Simulation summary

With r²SCAN+U, we obtain for Co3Mn2Cr3O16 (Cm) a net magnetic moment of 0.62 μB per atom. Calculations on CuAlCl5 (C2/c) with r²SCAN+rVV10 yield a net magnetic moment of 0.00 μB per atom. With r2SCAN, we obtain for Hf5Fe3 (P4/mmm) a net magnetic moment of 0.48 μB per atom. Calculations on Na3Y2NpSe6 (C2/m) with r²SCAN+rVV10 yield a net magnetic moment of 0.00 μB per atom.